Calculated properties

amorphous Ga-Zn oxide (Ga:Zn = 1:2), H atom (of a hydroxyl; nearest O at 0.979 and 1.85 Å; its O has Ga at 1.90 Å (which has 4 O), Ga at 2.24 Å (5 O), Zn at 2.28 Å (4 O)) at interstitial H (charge +1; as a hydroxyl; nearest metals Ga at 2.4 Å, Zn at 2.5 Å, Zn at 2.5 Å, Zn at 2.7 Å and Zn at 2.7 Å) by r2SCAN meta-GGA (remark: such values missed their lab check, which had only other elements; a learned potential made the glass; includes a lasting rearrangement of the glass) => quadrupole coupling C_Q of ²H 0.247 MHz, field-gradient asymmetry η 0.06
gaseous LaEt2(OH), name: diethyl(hydroxo)lanthanum by r2SCAN-D4//ωB97X-D3(BJ) (remark: not checked against measurements) => vertical ionization energy 7.08 eV, adiabatic ionization energy (the cation is rearranged) 6.33 eV, adiabatic electron affinity 0.35 eV, anion vertical detachment energy 0.56 eV
reaction NiCp(NO)* → Ni(Cp)* + NO* on Si-terminated NiSi2(111) precovered with 5.2 CH3 per nm², 1.15 nm² cell by harmonic transition-state theory on r2SCAN+rVV10//rev-vdW-DF2 (remark: the same calculation in rev-vdW-DF2 missed its lab check on clean surfaces' barriers; may be too fast, as any rise to the separated fragments isn't counted) => log10 of the forward rate constant in s⁻¹ (200 °C) 6.9, log10 of the forward rate constant in s⁻¹ (300 °C) 8.1, log10 of the forward rate constant in s⁻¹ (400 °C) 9.0, log10 of the reaction probability per collision from the gas (300 °C, if the layer doesn't block it) 0.0
NH$_3$(a) → NH$_2$(a) + H(a) on the Mo(321) surface with a preadsorbed iodine density of 6.3 atoms/nm², 1.11 nm² cell by rev-vdW-DF2 (remark: this method missed its lab check on clean surfaces' barriers; the barrier may be too high, as the path starts above the reactants' lowest state; the layer rearranges into a higher form than its reference, and a lower one may exist) => activation barrier from the adsorbed reactant 1.04 eV, reverse activation barrier from the separately adsorbed products 1.74 eV, energy of the transition state less that on the clean surface, both relative to the gas 0.58 eV